a (110) superlattice composed of the perovskites SrTiO3 and CaZrO3 (1 and 1 cation planes in turn, stress-free, space group Ccc2, pseudocubic axes a ≤ b, single domain at 0 K and fixed strain) was studied in LDA (remark: the same calculation in r2SCAN+rVV10 missed its lab check; the cell is polar, so this may be a frozen ferroelectric's response; omits the quantum motion that keeps real SrTiO3 non-polar), where its lowest principal static permittivity equals 22.8, its middle principal static permittivity equals 42.5 and its highest principal static permittivity equals 49.9.